Calculated properties

With rev-vdW-DF2, we obtain for the reaction CH3NCH* → CH3N* + CH* on Al/Cu-terminated θ-CuAl2(101) (remark: a lower path, on which other bonds change too, may exist) a transition-state C–N bond length for the bond being broken of 1.93 Å, an imaginary frequency of the transition state (magnitude, rigid slab) of 343 1/cm, a net Bader charge of the adsorbate at the transition state of -2.21 e and a ZPE correction to the forward barrier of -0.09 eV.
Calculations on a Si dangling bond (backed by three C) with added OH near the interface of Al2O3 on 4H-SiC(0001) (0.9 Å into the 4H-SiC from its (0001) silicon-face interface with Al2O3 (interface 1)) with HSE (remark: one site in one model; the site was built around H, so may be tight; a lower structure may be missing; the passivant also bonds to other atoms; its depth differs with its charge; not checked against measurements) yield a binding energy with respect to a gas-phase OH radical, positive when bound, with charge q = 0 before and after of 4.95 eV, a binding energy (positive if bound) relative to a free OH radical (Fermi level at the VBM of 4H-SiC) of 3.29 eV, a binding energy (positive if bound) relative to a free OH radical (Fermi level at mid-gap of 4H-SiC) of 4.86 eV and a binding energy (positive if bound) relative to a free OH radical (Fermi level at the CBM of 4H-SiC) of 4.34 eV.
With r2SCAN + Landauer transport, we obtain for Si at the Σ5 (210)[001] symmetric tilt grain boundary in fcc Al (on Al sites, solute coverage 5.61 atoms/nm²) (remark: this method missed its lab check on pure metals' clean boundaries; the solute changed the boundary's structure; may not be converged) a ΔγGB (specific resistance change from the clean GB) of -0.009 fΩ m², an areal resistance of 0.428 fΩ m², a mean electron reflectivity of 37.7 % and a Landauer conductance per unit area of 0.8799 ×10¹⁵ S/m².
With HISS, we obtain for an N vacancy with added 2 F near the interface of SiO2 on GaN(1-100) (0.5 Å into the GaN from interface 1) (remark: one site in one model; the defect moves or rebonds away from this site; includes a wider rearrangement of the stack; not checked against measurements) a passivation reaction energy Er (products minus reactants) using F2 molecules as the reference, with the Fermi level halfway between the GaN band edges of -8.53 eV and a passivation reaction energy (negative if exothermic) from 2 HF, releasing H2 (Fermi level at mid-gap of GaN) of -2.45 eV.
With RPBE at r2SCAN's lattice, we obtain for a P-for-N substitution next to the N self-interstitial in gallium nitride (defect charge +1, C1 point symmetry) a mean separation of the defect's phosphorus atom from 2 neighbouring nitrogen atoms of 1.770 Å and a mean separation of the defect's nitrogen atom from 3 neighbouring gallium atoms of 1.918 Å.
With PBEsol on r2SCAN+rVV10 geometries, we obtain for a free-standing (001) film of 6 cation layers cut from antipolar orthorhombic (Pbca) ZrO2 (indexed on a 10.1 × 5.3 × 5.1 Å cell, bare, doped with 1 Sr for Zr and 1 O vacancy per 53 Å² cell, dopants in the outermost cation layer) (remark: the same calculation in r2SCAN+rVV10 missed its lab check; the doped film is only metastable with the dopants in the middle; includes a rearrangement of a face with the dopants in the middle) a segregation energy relative to the film centre, negative if favourable of -1.699 eV per Sr.
Calculations on Mo(PhMe)2 adsorbed on Mo(110) precovered with 9.1 NH per nm² (lateral cell area: 1.75 nm²) with RPBE//rev-vdW-DF2 (remark: the same calculation in rev-vdW-DF2 missed its lab check on clean surfaces; the layer has a lower arrangement that the search missed) yield an Ead (negative = bound) of 1.75 eV and a ΔΔE_ads vs. clean surface (positive = weaker binding) of 1.70 eV.
Calculations on a C atom (bonded to 4 Si at 1.86 to 1.93 Å; 2.1 Å from the defect's centre; 6.3 Å into the 4H-SiC from the interface at the Si face (0001) of 4H-SiC) at a Si vacancy (charge -2; 5.8 Å into the 4H-SiC from the interface at the Si face (0001) of 4H-SiC) in a stack of 4H-SiC/SiO2 heterostructure formed on the polar faces with PBEsol ΔSCF on HSE06 geometries (remark: atoms' shifts narrowly missed their lab check; one small model of the interface) yield an EB(C 1s) − ⟨EB⟩(C 1s inside defect-free 4H-SiC) of -1.17 eV, a C 1s core-level shift in the initial-state approximation, relative to the average for atoms inside the 4H-SiC in the absence of the defect of -1.06 eV and a final-state contribution to the C 1s core-level shift relative to the mean line inside defect-free 4H-SiC of -0.11 eV.